Calculated properties

* dissociation of adsorbed Ru(OH) into adsorbed RuO and H on Ru(10$\bar{1}$1): optB88-vdW//rev-vdW-DF2 (remark: the same calculation in rev-vdW-DF2 missed its lab check; a much lower path may exist) reaction barrier measured from the adsorbed reactant 1.34 eV